First-principles data

Within HSE06, rhombohedral barium lutetium oxide Ba₃Lu₄O₉ in R32 is found to have an optical dielectric constant of 3.76, an index of refraction of 1.94, an optical birefringence of 0.034, a sub-bandgap reflectance of 0.102 and an electronic polarisability of 29.6 Å³ per formula unit.
Within r2SCAN+rVV10, rhombohedral magnesium indium selenide MgIn₂Se₄ in R-3m (300 K) is found to have a 3rd-order/2nd-order force ratio in percent for thermal displacements with classical statistics of 20, a four-phonon scattering as a percentage of all scattering of heat-carrying phonons of 15 and a percentage of lattice thermal conductivity from wave-like tunnelling of 2.
Electrons in GaSbS3 in Pnma was studied in HSE06+SOC, where its S at carrier concentration 1e+18 cm⁻³ and T = 600 K equals -532 μV K⁻¹, its S at carrier concentration 1e+19 cm⁻³ and T = 600 K equals -336 μV K⁻¹, its S at carrier concentration 1e+20 cm⁻³ and T = 600 K equals -158 μV K⁻¹ and its S at carrier concentration 1e+21 cm⁻³ and T = 600 K equals -58 μV K⁻¹.
Within r2SCAN, cubic intermetallic TiW₃ in Fm-3m is found to have a mean linear CTE at 300 K of 5.3 ppm/°C, a linear thermal expansivity α averaged over the range 300–1000 K of 5.7 ppm/°C, a coefficient of thermal expansion at 300 K in the full quasiharmonic approximation of 5.4 ppm/°C, an electronic part of the thermal expansion of 0.1 ppm/°C, a Grüneisen parameter γ at 300 K of 1.64 and a (∂P/∂T)_V at 300 K of 4.1 MPa/K.
Within r2SCAN, trigonal kalsilite (KAlSiO₄) is found to have a mean onsite force constant of the potassium atoms of 35 N/m, a mean onsite force constant of the aluminum atoms of 486 N/m, a mean onsite force constant of the silicon atoms of 777 N/m and a mean onsite force constant of the oxygen atoms of 342 N/m.
Within HSE06+SOC, electron transport in ullmannite-type IrSbSe is found to have a S at carrier concentration 1e+18 cm⁻³ and T = 600 K of -758 μV K⁻¹, a S at carrier concentration 1e+19 cm⁻³ and T = 600 K of -560 μV K⁻¹, a S at carrier concentration 1e+20 cm⁻³ and T = 600 K of -363 μV K⁻¹ and a S at carrier concentration 1e+21 cm⁻³ and T = 600 K of -178 μV K⁻¹.
YMgAl in P-62m was studied in r2SCAN, where its a-axis plasma energy equals 1.4 eV and its Drude plasma energy ħω_p in the c direction equals 2.4 eV.
Within HSE06+SOC, electron transport in orthorhombic thallium bromide TlBr in Cmcm is found to have a S at carrier concentration 1e+18 cm⁻³ and T = 600 K of -546 μV K⁻¹, a S at carrier concentration 1e+19 cm⁻³ and T = 600 K of -349 μV K⁻¹, a S at carrier concentration 1e+20 cm⁻³ and T = 600 K of -167 μV K⁻¹ and a S at carrier concentration 1e+21 cm⁻³ and T = 600 K of -50 μV K⁻¹.
Within r2SCAN, cubic Zn₂Ge₃O₈ in P4₃32 is found to have a phonon cutoff frequency of 778 cm^-1, a highest zone-centre LO frequency of 778 cm^-1, an arithmetic mean of the phonon frequencies of 409 cm^-1, a Debye temperature from the first moment of the phonon density of states of 784 K, a width of the widest forbidden frequency range between phonon bands of 24 cm^-1 and a vibrational energy at 0 K of 76.0 meV atom⁻¹.
tetragonal barium silver sulfide BaAg₂S₂ in I4/mmm was studied in r2SCAN, where its Ag-projected mean phonon frequency equals 75 cm^-1, its Ba-projected mean phonon frequency equals 70 cm^-1 and its S-projected mean phonon frequency equals 185 cm^-1.
Within r2SCAN+rVV10, rhombohedral hafnium sulfide HfS₂ in R-3m (600 K) is found to have a frequency at 50% cumulative lattice thermal conductivity of 45 cm^-1 and a frequency at 90% cumulative lattice thermal conductivity of 120 cm^-1.
V(PO4)F in C2/c (at 300 K) was studied in r2SCAN+U, where its median phonon mean free path for heat conduction equals 27 nm, its median heat-carrier speed equals 3.6 km/s and its median τ_ph (heat carriers) equals 6.8 ps.
Within r2SCAN, tetragonal mercury beryllium selenide HgBeSe₂ in I-42d is found to have a one-dimensional rms displacement of Hg atoms at 0 K of 0.043 Å, a one-dimensional rms displacement of Be atoms at 0 K of 0.070 Å and a one-dimensional rms displacement of Se atoms at 0 K of 0.042 Å.
Electron transport in hexagonal KCd(CO₃)F in P-6c2 was studied in r2SCAN+SOC, where its S at carrier concentration 1e+18 cm⁻³ and T = 300 K equals -418 μV K⁻¹, its S at carrier concentration 1e+19 cm⁻³ and T = 300 K equals -226 μV K⁻¹ and its S at carrier concentration 1e+20 cm⁻³ and T = 300 K equals -76 μV K⁻¹.
Valence-band holes in triclinic BiB₄O₆(OH)₃ in P-1 was studied in HSE06+SOC, where its S at carrier concentration 1e+18 cm⁻³ and T = 600 K equals 731 μV K⁻¹, its S at carrier concentration 1e+19 cm⁻³ and T = 600 K equals 533 μV K⁻¹, its S at carrier concentration 1e+20 cm⁻³ and T = 600 K equals 334 μV K⁻¹ and its S at carrier concentration 1e+21 cm⁻³ and T = 600 K equals 135 μV K⁻¹.
Within r2SCAN, tetragonal manganese indium aluminum sulfide MnInAlS₄ in I-4 (600 K) is found to have an intragrain lattice thermal conductivity along a for a grain size of 100 nm of 2.0 W m-1 K-1, a lattice thermal conductivity along the b axis within a single 100 nm grain of 2.0 W m-1 K-1 and a single-grain lattice thermal conductivity κ_l (c axis, 100 nm grain) of 2.3 W m-1 K-1.
Mg2SnGeN4 in Pmn21 was studied in r2SCAN, where its n (E ∥ a) equals 2.325, its n (E ∥ b) equals 2.173 and its index of refraction for c-polarized light equals 2.289.
orthorhombic Gd₂GeB₂O₈ in Pbcn was studied in r2SCAN, where its phonon cutoff frequency equals 1150 cm^-1, its arithmetic mean of the phonon frequencies equals 489 cm^-1, its Debye temperature from the first moment of the phonon density of states equals 938 K, its width of the widest forbidden frequency range between phonon bands equals 35 cm^-1, its vibrational energy at 0 K equals 90.9 meV atom⁻¹ and its specific heat at constant volume at 298 K equals 0.388 J g⁻¹ K⁻¹.
Within r2SCAN, rhombohedral strontium tin oxide Sr₄SnO₆ in R-3c is found to have a max. polar LO freq. of 561 cm^-1.
orthorhombic indium chromium oxide InCrO₄ in Cmcm was studied in r2SCAN+U, where its phonon cutoff frequency equals 949 cm^-1, its highest zone-centre LO frequency equals 947 cm^-1, its arithmetic mean of the phonon frequencies equals 382 cm^-1, its Debye temperature from the first moment of the phonon density of states equals 733 K, its width of the widest forbidden frequency range between phonon bands equals 145 cm^-1 and its vibrational energy at 0 K equals 71.1 meV atom⁻¹.
orthorhombic calcium tin selenide CaSn₄Se₅ in Immm was studied in r2SCAN+SOC (remark: The undoped crystal's own electrons and holes change the coefficient by 10 μV/K or more up to 10¹⁸ per cm³ at 300 K, up to 10¹⁹ at 600 K and up to 10¹⁹ at 900 K, and the second set's often at heavier doping and lower temperature too. Those values hang on the gap, and on giving electrons and holes the same relaxation time. r2SCAN usually makes a gap too narrow. HSE06 gives these bands a gap of 0.23 eV), where its intrinsic carrier conc. (T = 300 K) equals 2.8e+17 cm^-3, its intrinsic carrier conc. (T = 600 K) equals 3.7e+18 cm^-3 and its intrinsic carrier conc. (T = 900 K) equals 1.4e+19 cm^-3.
Within r2SCAN, tetragonal indium molybdenum oxide In₂MoO₆ in P4₂/mnm is found to have a mean onsite force constant of the indium atoms of 252 N/m, a mean onsite force constant of the molybdenum atoms of 472 N/m and a mean onsite force constant of the oxygen atoms of 201 N/m.
rhombohedral Te₂Se in R3m was studied in r2SCAN (remark: signs depend on the cell's orientation), where its second-order nonlinear coefficient d33 equals 267 pm/V, its second-order nonlinear coefficient d31 equals 68.9 pm/V and its second-order nonlinear coefficient d22 equals 53.5 pm/V.
Sr3UO6 in P21/c was studied in r2SCAN, where its formation energy relative to the convex hull equals 6 meV atom⁻¹, its E_coh per atom equals 6.14 eV atom⁻¹, its density equals 6.13 g/cm³ and its formation energy with SOC equals -3.375 eV atom⁻¹. Measurements on Sr3UO6 (P21) find a formation enthalpy of -3255.4 kJ/mol (298 K, from dissolution in 5.075 M HCl, solution calorimetry).